First-principles data

| formula | space group | system | theory | remark | result |
|---|---|---|---|---|---|
| Ni3Ti-type TiPd₃ | - | DFT-r2SCAN optimised crystal structure | GGA-PBEsol | - | G/A (ballistic) across (0001) 0.225 ×10¹⁵ S/m²; G/A (ballistic) across (101̄0) 0.165 ×10¹⁵ S/m²; G/A (ballistic) across (112̄0) 0.166 ×10¹⁵ S/m²; G/A (ballistic) across (101̄1) 0.179 ×10¹⁵ S/m² |
| Bi3 Ni1 | #62 | r2SCAN-relaxed structure, b < a < c | GGA-PBEsol | without dispersion, so weakly bound layers or chains may lie too far apart | G/A (ballistic) across (001) 0.260 ×10¹⁵ S/m²; G/A (ballistic) across (100) 0.242 ×10¹⁵ S/m²; G/A (ballistic) across (010) 0.462 ×10¹⁵ S/m²; G/A (ballistic) across (110) 0.436 ×10¹⁵ S/m²; G/A (ballistic) across (101) 0.252 ×10¹⁵ S/m²; G/A (ballistic) across (011) 0.445 ×10¹⁵ S/m² |
| ZrSi2-type hafnium digermanide | - | geometry optimized at the r²SCAN level, axis convention c < a < b | GGA-PBEsol | - | G/A (ballistic) across (111) 0.386 ×10¹⁵ S/m² |
| half-Heusler CaAuBi | - | DFT-r2SCAN optimised crystal structure | GGA-PBEsol | without dispersion, so weakly bound layers or chains may lie too far apart | G/A (ballistic) across (001) 0.118 ×10¹⁵ S/m²; G/A (ballistic) across (110) 0.114 ×10¹⁵ S/m²; G/A (ballistic) across (111) 0.110 ×10¹⁵ S/m² |
| Ge1 Ir1 Ti1 | #62 | r2SCAN-relaxed structure, b < a < c | HSE | - | G/A (ballistic) across (111) 0.427 ×10¹⁵ S/m² |
| B4 Rh1 Y1 | #55 | geometry optimized at the r²SCAN level, axis convention c < a < b | GGA-PBEsol | - | G/A (ballistic) across (111) 0.289 ×10¹⁵ S/m² |
| Pt1 Sc1 Si1 | #62 | r2SCAN-relaxed structure, b < a < c | r²SCAN | - | G/A (ballistic) across (001) 0.280 ×10¹⁵ S/m²; G/A (ballistic) across (100) 0.347 ×10¹⁵ S/m²; G/A (ballistic) across (010) 0.603 ×10¹⁵ S/m²; G/A (ballistic) across (110) 0.535 ×10¹⁵ S/m²; G/A (ballistic) across (101) 0.325 ×10¹⁵ S/m²; G/A (ballistic) across (011) 0.551 ×10¹⁵ S/m² |
| Al2 Au3 Sr1 | #62 | relaxed using the r2SCAN functional, b the shortest axis and a the longest | LAK | - | G/A (ballistic) across (111) 0.345 ×10¹⁵ S/m² |
| Ba1 Cu1 | #194 | DFT-r2SCAN optimised crystal structure | LAK | without dispersion, so weakly bound layers or chains may lie too far apart | G/A (ballistic) across (0001) 0.200 ×10¹⁵ S/m²; G/A (ballistic) across (101̄0) 0.228 ×10¹⁵ S/m²; G/A (ballistic) across (112̄0) 0.227 ×10¹⁵ S/m²; G/A (ballistic) across (101̄1) 0.235 ×10¹⁵ S/m² |
| Cu4 Lu3 Si4 | #71 | relaxed using the r2SCAN functional, a the shortest axis and c the longest | GGA-PBEsol | - | G/A (ballistic) across (111) 0.323 ×10¹⁵ S/m² |
| NaTl-type LiCd | - | DFT-r2SCAN optimised crystal structure | r²SCAN+SOC | - | G/A (ballistic) across (001) 0.742 ×10¹⁵ S/m²; G/A (ballistic) across (110) 0.722 ×10¹⁵ S/m²; G/A (ballistic) across (111) 0.748 ×10¹⁵ S/m² |
| Au3 Zr1 | #59 | in the setting with a < b | r²SCAN+SOC | not checked against measurements | G/A (ballistic) across (111) 0.479 ×10¹⁵ S/m²; ⟨G/A⟩ in the ballistic limit, averaged over all plane normals 0.493 ×10¹⁵ S/m² |
| Au4 Lu1 | #87 | DFT-r2SCAN optimised crystal structure | LAK | - | G/A (ballistic) across (001) 0.441 ×10¹⁵ S/m²; G/A (ballistic) across (100) 0.449 ×10¹⁵ S/m²; G/A (ballistic) across (110) 0.456 ×10¹⁵ S/m²; G/A (ballistic) across (101) 0.471 ×10¹⁵ S/m²; G/A (ballistic) across (111) 0.476 ×10¹⁵ S/m² |
| orthorhombic molybdenum monoboride | - | geometry optimized at the r²SCAN level, axis convention c < a < b | r²SCAN | - | G/A (ballistic) across (111) 1.04 ×10¹⁵ S/m² |
| Ir3 Sc1 Si7 | #167 | DFT-r2SCAN optimised crystal structure | HSE | its Fermi surface is small, so slight doping could change this greatly | G/A (ballistic) across (0001) 0.00449 ×10¹⁵ S/m²; G/A (ballistic) across (101̄0) 0.00528 ×10¹⁵ S/m²; G/A (ballistic) across (112̄0) 0.00527 ×10¹⁵ S/m²; G/A (ballistic) across (101̄1) 0.00528 ×10¹⁵ S/m² |
| Ag1 Li2 Pb1 | #216 | DFT-r2SCAN optimised crystal structure | r²SCAN+SOC | - | G/A (ballistic) across (001) 0.505 ×10¹⁵ S/m²; G/A (ballistic) across (110) 0.520 ×10¹⁵ S/m²; G/A (ballistic) across (111) 0.538 ×10¹⁵ S/m² |
| Cu1 La1 Sb2 | #129 | DFT-r2SCAN optimised crystal structure | r²SCAN+SOC | without dispersion, so weakly bound layers or chains may lie too far apart | G/A (ballistic) across (001) 0.0959 ×10¹⁵ S/m²; G/A (ballistic) across (100) 0.427 ×10¹⁵ S/m²; G/A (ballistic) across (110) 0.367 ×10¹⁵ S/m²; G/A (ballistic) across (101) 0.397 ×10¹⁵ S/m²; G/A (ballistic) across (111) 0.354 ×10¹⁵ S/m² |
| Sr2Rh5B4 | Fmmm | r2SCAN structure, axes a < b < c | HSE | - | G/A (ballistic) across (001) 0.350 ×10¹⁵ S/m²; G/A (ballistic) across (100) 0.360 ×10¹⁵ S/m²; G/A (ballistic) across (010) 0.322 ×10¹⁵ S/m²; G/A (ballistic) across (110) 0.359 ×10¹⁵ S/m²; G/A (ballistic) across (101) 0.364 ×10¹⁵ S/m²; G/A (ballistic) across (011) 0.357 ×10¹⁵ S/m² |
| face-centered cubic elemental lithium | - | DFT-r2SCAN optimised crystal structure | LAK | - | G/A (ballistic) across (001) 0.745 ×10¹⁵ S/m²; G/A (ballistic) across (110) 0.796 ×10¹⁵ S/m²; G/A (ballistic) across (111) 0.781 ×10¹⁵ S/m² |
| KCu4Se3 | P4/mmm | r2SCAN structure | r²SCAN+SOC | - | G/A (ballistic) across (001) 0.0996 ×10¹⁵ S/m²; G/A (ballistic) across (100) 0.285 ×10¹⁵ S/m²; G/A (ballistic) across (110) 0.267 ×10¹⁵ S/m²; G/A (ballistic) across (101) 0.270 ×10¹⁵ S/m²; G/A (ballistic) across (111) 0.260 ×10¹⁵ S/m² |
| Al1 Mg3 Pt2 | #227 | DFT-r2SCAN optimised crystal structure | LAK | - | G/A (ballistic) across (001) 0.411 ×10¹⁵ S/m²; G/A (ballistic) across (110) 0.428 ×10¹⁵ S/m²; G/A (ballistic) across (111) 0.413 ×10¹⁵ S/m² |
| 2H Cu₃Al martensite | - | in the setting with a < b | r²SCAN+SOC | not checked against measurements | G/A (ballistic) across (001) 0.931 ×10¹⁵ S/m²; G/A (ballistic) across (100) 1.05 ×10¹⁵ S/m²; G/A (ballistic) across (010) 0.938 ×10¹⁵ S/m²; G/A (ballistic) across (110) 0.997 ×10¹⁵ S/m²; G/A (ballistic) across (101) 1.01 ×10¹⁵ S/m²; G/A (ballistic) across (011) 0.956 ×10¹⁵ S/m² |
| WC-type zirconium monotelluride | - | DFT-r2SCAN optimised crystal structure | HSE | its Fermi surface is small, so slight doping could change this greatly | G/A (ballistic) across (0001) 0.0484 ×10¹⁵ S/m²; G/A (ballistic) across (101̄0) 0.0397 ×10¹⁵ S/m²; G/A (ballistic) across (112̄0) 0.0401 ×10¹⁵ S/m²; G/A (ballistic) across (101̄1) 0.0486 ×10¹⁵ S/m² |
| A15 Mo₃Ga | - | DFT-r2SCAN optimised crystal structure | GGA-PBEsol | - | G/A (ballistic) across (001) 0.598 ×10¹⁵ S/m²; G/A (ballistic) across (110) 0.533 ×10¹⁵ S/m²; G/A (ballistic) across (111) 0.538 ×10¹⁵ S/m² |
| Cr3Si-type trimolybdenum silicide | - | DFT-r2SCAN optimised crystal structure | LAK | - | G/A (ballistic) across (001) 0.818 ×10¹⁵ S/m²; G/A (ballistic) across (110) 0.773 ×10¹⁵ S/m²; G/A (ballistic) across (111) 0.772 ×10¹⁵ S/m² |
| LaNiAsO | P4/nmm | r2SCAN structure | GGA-PBEsol | - | G/A (ballistic) across (001) 0.0416 ×10¹⁵ S/m²; G/A (ballistic) across (100) 0.575 ×10¹⁵ S/m²; G/A (ballistic) across (110) 0.547 ×10¹⁵ S/m²; G/A (ballistic) across (101) 0.515 ×10¹⁵ S/m²; G/A (ballistic) across (111) 0.516 ×10¹⁵ S/m² |
| Bi3 Sr1 | #221 | DFT-r2SCAN optimised crystal structure | HSE | without dispersion, so weakly bound layers or chains may lie too far apart | G/A (ballistic) across (001) 0.568 ×10¹⁵ S/m²; G/A (ballistic) across (110) 0.563 ×10¹⁵ S/m²; G/A (ballistic) across (111) 0.578 ×10¹⁵ S/m² |
| Ge1 Pt1 Zr1 | #62 | r2SCAN-relaxed structure, b < a < c | r²SCAN | its Fermi surface is small, so slight doping could change this greatly | G/A (ballistic) across (111) 0.0472 ×10¹⁵ S/m² |
| Ga1 Sn1 Sr1 | #194 | DFT-r2SCAN optimised crystal structure | GGA-PBEsol | - | G/A (ballistic) across (0001) 0.158 ×10¹⁵ S/m²; G/A (ballistic) across (101̄0) 0.108 ×10¹⁵ S/m²; G/A (ballistic) across (112̄0) 0.108 ×10¹⁵ S/m²; G/A (ballistic) across (101̄1) 0.113 ×10¹⁵ S/m² |
| C2 Mo1 Y1 | #62 | r2SCAN-relaxed structure, b < a < c | r²SCAN | - | G/A (ballistic) across (001) 0.362 ×10¹⁵ S/m²; G/A (ballistic) across (100) 0.292 ×10¹⁵ S/m²; G/A (ballistic) across (010) 0.417 ×10¹⁵ S/m²; G/A (ballistic) across (110) 0.394 ×10¹⁵ S/m²; G/A (ballistic) across (101) 0.322 ×10¹⁵ S/m²; G/A (ballistic) across (011) 0.409 ×10¹⁵ S/m² |
| Ge3 Li1 Sr2 | #58 | geometry optimized at the r²SCAN level, axis convention c < a < b | r²SCAN+SOC | - | G/A (ballistic) across (001) 0.265 ×10¹⁵ S/m²; G/A (ballistic) across (100) 0.107 ×10¹⁵ S/m²; G/A (ballistic) across (010) 0.0276 ×10¹⁵ S/m²; G/A (ballistic) across (110) 0.0797 ×10¹⁵ S/m²; G/A (ballistic) across (101) 0.249 ×10¹⁵ S/m²; G/A (ballistic) across (011) 0.247 ×10¹⁵ S/m² |
| In1 Ir1 Li2 | #216 | - | RPBE | not checked against measurements | G/A (ballistic) across (001) 0.635 ×10¹⁵ S/m²; G/A (ballistic) across (110) 0.611 ×10¹⁵ S/m²; G/A (ballistic) across (111) 0.608 ×10¹⁵ S/m²; ⟨G/A⟩ in the ballistic limit, averaged over all plane normals 0.621 ×10¹⁵ S/m² |